crystal & case & theory & remark & result \\
\hline
low-density amorphous InGaZnO$_{4}$ (5.24 g/cm³) & O atom (bonded to 2 In and 1 Zn; 3.81 Å from the defect) at interstitial H (charge +1; as a hydroxyl; nearest metals Ga at 2.5 Å, Ga at 2.6 Å, Zn at 2.6 Å, In at 2.7 Å and Ga at 2.9 Å) & LAK on r2SCAN geometries & such values missed their lab check; a learned potential made the glass & ¹⁷O quadrupole coupling constant (C_Q) 3.78 MHz \\
gaseous TiF2Cl & name: chlorodifluorotitanium & binary-encounter-Bethe (BEB) theory on Hartree-Fock orbitals with an ωB97M-V threshold & not checked against measurements; Hartree-Fock's electronic state may differ from DFT's; may be too high, from the shift of the highest orbital & maximum total ionisation cross section by electron impact 8.72 Å²; electron energy at the ionization cross section maximum 85 eV \\
slab model of the orthorhombic Pca21 HfO$_{2}$ (111) surface (free-standing, 5 cation layers) & polar direction c, 45 Å² surface cell with 2 H⁺ attached to the negative face and 2 OH⁻ to the positive face & one-shot HSE06 on r2SCAN+rVV10 orbitals and geometries & not checked against measurements; sensitive to the arrangement of H & ΔIP vs. bare film (bulk VBM reference, mean of both surfaces) -1.81 eV \\
step *Ru(acac)3 + *O → *Ru(CH$_{3}$C(O)CHC(CH$_{2}$)O)(acac)2 + *OH on the (0001) facet of ruthenium & acac: acetylacetonate & r2SCAN+rVV10//rev-vdW-DF2 & the same calculation in rev-vdW-DF2 missed its lab check; an adsorbed state has a lower form, perhaps behind a barrier; the barrier may be too low, as DFT didn't follow the whole path & energy barrier measured from the isolated adsorbed reactants 1.19 eV \\